Cl₆MgSn (P312, No. 149) by N12-SX => theoretical band gap 3.21 eV
Hg₃KRb₂Sb₂ (R3̄m, No. 166) by vdW-DF3-opt1 => density of states within about 0.2 eV of the Fermi level 0.873 states/eV per atom
BrCl₇Ga₂O₂Ta₂ (P1, No. 1) by rev-vdW-DF2 => formation energy -1.63 eV/atom
BiCa₂NaO₅ (Immm, No. 71) by HSE => electron effective mass 0.51 m_e
Co3Al2Si (P-3m1) by PBEsol+SOC => density of states within about 0.2 eV of the Fermi level 0.466 states/eV per atom, largest spin moment on one atom 0.450 μB, largest orbital moment on one atom, in size 0.016 μB
Nb3MnFe2 (P4/mmm) by AM05 (remark: doubtful: it includes the strain energy of another functional's geometry) => formation energy -0.10 eV/atom
Cs2TeCl2Br4 (I4/mmm) by HLE16 => electron effective mass 1.05 m_e
BaO₃Sb (C2/m, No. 12) by HSE => formation energy -2.07 eV/atom